[r2SCAN meta-GGA] HfNiBi [F-43m], +1.5% biaxial strain in the (110) plane: near-Fermi-level density of states (DOS, window half-width ≈ 0.2 eV) = 0.576 states/eV per atom, mean magnitude of the group velocity on the Fermi surface = 4.950 10⁵ m/s, energy relative to the unstrained structure = 4.330 meV per atom, average of the two in-plane principal stresses (tension taken as positive) = 2.231 GPa
[optB88-vdW] BaZrAg [#129] (remark: doubtful: it relaxed to a cell whose proportions differ from the given one's by over 8%): near-Fermi-level density of states (DOS, window half-width ≈ 0.2 eV) = 1.483 states/eV per atom
[vdW-DF2] Ba2Mg [#139]: near-Fermi-level density of states (DOS, window half-width ≈ 0.2 eV) = 1.226 states/eV per atom, mean magnitude of the group velocity on the Fermi surface = 3.349 10⁵ m/s
[optB86b-vdW] TiIr7 [#225], +2% (001) biaxial strain: near-Fermi-level density of states (DOS, window half-width ≈ 0.2 eV) = 0.682 states/eV per atom, energy relative to the unstrained structure = 19.75 meV per atom, average of the two in-plane principal stresses (tension taken as positive) = 10.73 GPa
[WC] FeCuO [#129] (remark: not the ground state): near-Fermi-level density of states (DOS, window half-width ≈ 0.2 eV) = 0.653 states/eV per atom, spin polarization around the Fermi energy = -33.37 %, largest local magnetic moment (spin contribution) = 2.831 μB
[r2SCAN+rVV10] Ag2CuAl3 [#65]: near-Fermi-level density of states (DOS, window half-width ≈ 0.2 eV) = 0.350 states/eV per atom
[BEEF-vdW] HfNbSi [#46]: near-Fermi-level density of states (DOS, window half-width ≈ 0.2 eV) = 0.596 states/eV per atom
[DFT (PBEsol)] MgNb2Ni3 [#123], -0.8% (001) biaxial strain: near-Fermi-level density of states (DOS, window half-width ≈ 0.2 eV) = 0.668 states/eV per atom, energy relative to the unstrained structure = 1.171 meV per atom, average of the two in-plane principal stresses (tension taken as positive) = -1.877 GPa
[N12] HfCuNi3Zn [#160]: near-Fermi-level density of states (DOS, window half-width ≈ 0.2 eV) = 0.603 states/eV per atom
[SG4] In3BAsSb3 [#160]: near-Fermi-level density of states (DOS, window half-width ≈ 0.2 eV) = 0.110 states/eV per atom
[r2SCAN meta-GGA] SrLiZn [P4/nmm], on the lattice of SrMgZn: near-Fermi-level density of states (DOS, window half-width ≈ 0.2 eV) = 0.765 states/eV per atom
[DFT-LDA] ZnPt2In [#25]: near-Fermi-level density of states (DOS, window half-width ≈ 0.2 eV) = 0.264 states/eV per atom, mean magnitude of the group velocity on the Fermi surface = 10.81 10⁵ m/s
[DFT-LDA] BaPdAlSi2 [I4mm]: near-Fermi-level density of states (DOS, window half-width ≈ 0.2 eV) = 0.325 states/eV per atom
[HSEsol] RuRhP [#216]: near-Fermi-level density of states (DOS, window half-width ≈ 0.2 eV) = 0.620 states/eV per atom, mean magnitude of the group velocity on the Fermi surface = 7.593 10⁵ m/s
[SCAN] Nb2MoNi [P4/mmm]: near-Fermi-level density of states (DOS, window half-width ≈ 0.2 eV) = 0.919 states/eV per atom, mean magnitude of the group velocity on the Fermi surface = 3.343 10⁵ m/s
[DFT (PBEsol)] Ti2HfC3 [Immm]: near-Fermi-level density of states (DOS, window half-width ≈ 0.2 eV) = 0.150 states/eV per atom, GH = 182.3 GPa, E_VRH = 442.3 GPa, ħω_p (directional average) = 3.434 eV, direction-averaged ρλ = 26.34 10⁻¹⁶ Ω m², Poisson's ratio (Voigt–Reuss–Hill average) = 0.213
[TM] TaV2SiC4 [#156], +2% (10-10) biaxial strain: near-Fermi-level density of states (DOS, window half-width ≈ 0.2 eV) = 0.609 states/eV per atom
[r2SCAN meta-GGA] HfTiMoZn [#99]: near-Fermi-level density of states (DOS, window half-width ≈ 0.2 eV) = 0.864 states/eV per atom, mean magnitude of the group velocity on the Fermi surface = 3.519 10⁵ m/s, ħω_p (directional average) = 4.520 eV, basal-plane Drude plasma energy ħω_p = 4.893 eV, Drude ħω_p (c-axis component) = 3.661 eV, direction-averaged ρλ = 9.925 10⁻¹⁶ Ω m²
[HSE12s+SOC] Hf2Zr3In [#123]: near-Fermi-level density of states (DOS, window half-width ≈ 0.2 eV) = 0.949 states/eV per atom
[DFT (PBEsol)] WCu4Al [#65]: near-Fermi-level density of states (DOS, window half-width ≈ 0.2 eV) = 0.528 states/eV per atom, GH = 53.18 GPa, E_VRH = 145.2 GPa, ħω_p (directional average) = 4.469 eV, direction-averaged ρλ = 10.83 10⁻¹⁶ Ω m², Poisson's ratio (Voigt–Reuss–Hill average) = 0.366
[r2SCAN+SOC] ordered Nb2W0.5Mo0.5 [#164]: near-Fermi-level density of states (DOS, window half-width ≈ 0.2 eV) = 0.944 states/eV per atom
[HSE06 hybrid DFT] Ag2ZnGa [#65] (remark: doubtful: it relaxed to a cell whose proportions differ from the given one's by over 8%): near-Fermi-level density of states (DOS, window half-width ≈ 0.2 eV) = 0.278 states/eV per atom, mean magnitude of the group velocity on the Fermi surface = 10.77 10⁵ m/s
[DFT-LDA] CaRhSn3 [#107]: near-Fermi-level density of states (DOS, window half-width ≈ 0.2 eV) = 0.375 states/eV per atom
[r2SCAN meta-GGA] Nb [#70]: near-Fermi-level density of states (DOS, window half-width ≈ 0.2 eV) = 1.086 states/eV per atom, mean magnitude of the group velocity on the Fermi surface = 5.555 10⁵ m/s, total energy with respect to the body-centered cubic phase = 142.5 meV per atom
[rVV10] Ti3S5Se [#156]: near-Fermi-level density of states (DOS, window half-width ≈ 0.2 eV) = 0.620 states/eV per atom, GH = 20.29 GPa, E_VRH = 53.05 GPa, single-crystal elastic constant C11 = 141.6 GPa, single-crystal elastic constant C12 = 47.88 GPa, single-crystal elastic constant C13 = 15.38 GPa
[DFT-LDA] MoP [Cmcm]: near-Fermi-level density of states (DOS, window half-width ≈ 0.2 eV) = 0.609 states/eV per atom, mean magnitude of the group velocity on the Fermi surface = 4.963 10⁵ m/s
[r2SCAN meta-GGA] MnIr2Ga [Fm-3m]: near-Fermi-level density of states (DOS, window half-width ≈ 0.2 eV) = 0.573 states/eV per atom, mean magnitude of the group velocity on the Fermi surface = 3.499 10⁵ m/s, spin polarization around the Fermi energy = 86.09 %, largest local magnetic moment (spin contribution) = 3.729 μB
[HSE06 hybrid DFT] Sc2HfInC [#123], uniaxial strain ∥ [110]: +1%: near-Fermi-level density of states (DOS, window half-width ≈ 0.2 eV) = 0.326 states/eV per atom, energy relative to the unstrained structure = 1.256 meV per atom, stress along the uniaxial loading direction (positive for tension) = 2.159 GPa
[r2SCAN+rVV10] WNbSiGe [#25]: near-Fermi-level density of states (DOS, window half-width ≈ 0.2 eV) = 0.522 states/eV per atom
[DFT (PBEsol)] Sc4HfRu [#123]: near-Fermi-level density of states (DOS, window half-width ≈ 0.2 eV) = 1.074 states/eV per atom, GH = 37.28 GPa, E_VRH = 96.22 GPa, single-crystal elastic constant C11 = 163.7 GPa, single-crystal elastic constant C12 = 37.94 GPa, single-crystal elastic constant C13 = 51.74 GPa
[r2SCAN meta-GGA] CaCo2SiSb [#107], +2.4% equibiaxial strain in (001), other strain components zero: near-Fermi-level density of states (DOS, window half-width ≈ 0.2 eV) = 0.680 states/eV per atom, energy relative to the unstrained structure = 13.92 meV per atom, average of the two in-plane principal stresses (tension taken as positive) = 5.081 GPa
[SCAN+rVV10] MoAs2 [C2/m], -1.6% biaxial strain in the (001) plane: near-Fermi-level density of states (DOS, window half-width ≈ 0.2 eV) = 0.267 states/eV per atom